[r2SCAN+D3(BJ)] Hf3SSe4Te (space group P3m1), -0.5% [11-20] uniaxial strain: frequency of the lowest Γ-point optical mode (negative values denote imaginary frequencies) = 17.33 cm-1
[DFT-r2SCAN] BaCu2Al (space group R-3m), +2.25% [0001] uniaxial strain: computed band-gap energy = 0.00 eV
[DFT-r2SCAN] CaGa4O7 (space group C2/c): unit cell dimension a = 13.11 angstrom, unit-cell parameter b = 9.120 angstrom, lattice parameter c = 5.617 angstrom, crystal density = 4.407 g/cm³, avg. NN distance r_NN = 1.866 angstrom, conventional-cell β = 104.8 deg
[DFT-r2SCAN] MgInAlTe4 (space group I-4), +2% uniaxial strain along [100], other dimensions held: frequency of the lowest Γ-point optical mode (negative values denote imaginary frequencies) = 56.04 cm-1, average ε_∞ = 6.800, directionally averaged long-wavelength refractive index = 2.608
[DFT (LDA)] Ba2SrTeS2 (space group Cm) (remark: doubtful): electron band mass = 0.42 m₀
[rVV10] Sn2TiSe6 (space group C2/m): frequency of the lowest Γ-point optical mode (negative values denote imaginary frequencies) = -92.75 cm-1
[PET-OMAD-S (machine-learned potential)] Mg3SnSe4 (space group Cmmm) (remark: without LO-TO splitting): highest-frequency Γ mode without LO–TO splitting = 275 cm-1
[MS1] CsAuF5 (space group C2/m) (remark: doubtful: it includes the strain energy of another functional's geometry): E_form = -1.61 eV/atom
[PET-OMAD-S (machine-learned potential)] ordered Cd0.8Hg0.2S (space group I-4): single-crystal elastic constant C44 = 24.72 GPa, Poisson's ratio (Voigt–Reuss–Hill average) = 0.374, polycrystalline P-wave velocity = 3.885 km s⁻¹, polycrystalline transverse sound velocity = 1.743 km s⁻¹, Debye temperature derived from elastic moduli = 200.6 K
[r2SCAN-L] Sb2S5 (space group C2/c): E_form = 0.01 eV/atom
[DFT-PBEsol] TiCoCuGa (space group F-43m), external pressure of 4 GPa: volume = 12.2 Å³/atom
[DFT-PBEsol] HgBiP (space group R3m): volume = 26.2 Å³/atom
[r2SCAN+rVV10] LiMgInO3 (space group Imm2) (remark: doubtful: it includes the strain energy of another functional's geometry): E_form = -2.37 eV/atom
[DFT-PBEsol] PbHg2MgTe4 (space group I-4): volume = 37.0 Å³/atom
[DFT-HSE06] NiAs-type CrTe (space group P63/mmc): frequency of the lowest Γ-point optical mode (negative values denote imaginary frequencies) = 47.45 cm-1
[DFT-PBEsol] OsTeSe (space group Pmn21): frequency of the lowest Γ-point optical mode (negative values denote imaginary frequencies) = 98.12 cm-1